First-principles data

| Formula | Case | Theory | Remark | Result |
|---|---|---|---|---|
| a free-standing (0001) film of 4 cation layers cut from hexagonal (P-3m1) La2O3 | indexed on a 3.9 × 3.9 × 6.1 Å cell, 2×2 cell, with 1 × (O replaced by 2 F) on each face per 53 Å² cell | LDA on r2SCAN+rVV10 geometries | not checked against measurements; it may have no barrier to the lower form; only metastable | surface energy (mean of both faces, relative to the crystal and free HF and H2O at 0 K) 0.21 J/m2; energy relative to the bulk hexagonal (P-3m1) phase and free HF and H2O at 0 K 87.1 meV per cation; energy change from the bare film (per O replaced by 2 F, taking up HF and giving off H2O, negative if favorable) -2.527 eV; magnitude of the difference between its faces' vacuum levels 0.06 eV |
| bixbyite In2O3 | Zn_In-V_In pair, 6-fold O-coordinated In site (mean distance 2.18 Å) and 6-fold O-coordinated In site (mean distance 2.19 Å), total magnetic moment 4 μB for q = +2 and 3 μB for q = +1 | DD-r2SCAN | the same atoms are lower as another defect; the spin is unsure | mass-weighted displacement ΔQ between the charge states (+2/+1) 3.07 amu^½ Å; largest displacement of an atom between the charge states (+2/+1) 0.17 Å |
| non-polar orthorhombic HfO2 (space group Pbcn) co-doped with 3.12 cat.% Ca and 3.12 cat.% Mo | fully relaxed, single Hf30CaMoO64 SQS | HSE06 on r2SCAN+rVV10 geometries | not checked against measurements | calculated band gap (counting any defect levels) 3.61 eV |
| Si-Si bond cleavage in SiH(SiH3)2-SiH3 (a cluster model of silicon) by HF in aqueous solution | etchant at 1 mol/L, no additional explicit waters, direct adduct-free path | DLPNO-CCSD(T)/CBS//B3LYP-D4 plus ωB97M-V/SMD solvation | this method missed its lab check | Gibbs energy barrier at 25 °C (largest rise from the reactants or any minimum reached first) 202.8 kJ/mol; log10 of the Eyring rate per bond in s⁻¹ (25 °C, 1 mol/L of etchant) -22.7 |